- Mn3Fe9O16 (space group Pmm2): DFT (r2SCAN) net magnetic moment μ 0.02 μB/atom
- EuGa2Lu (space group Pbcm): PBE+U net magnetic moment μ 1.79 μB/atom
- S2V, sheet, biaxial in-plane strain ε = +1%: PBEsol+U net magnetic moment μ 0.33 μB/atom
- Co2RuSi (space group Fm-3m): WC net magnetic moment μ 0.90 μB/atom
- CaNi4O8Sr (space group Pmmn): PBE+U net magnetic moment μ 0.29 μB/atom
- Mn3SSe2 (space group C2/m), +3% biaxial strain in the (010) plane: LAK net magnetic moment μ 0.00 μB/atom
- AsCo2Cu2Sb (space group P4mm), under uniaxial strain of +1.5% in the [110] direction: DFT-PBEsol net magnetic moment μ 0.02 μB/atom
- Cr3MnSi4 (space group R3), +1.6% equibiaxial strain in (0001): DFT-PBEsol (remark: doubtful) net magnetic moment μ 0.29 μB/atom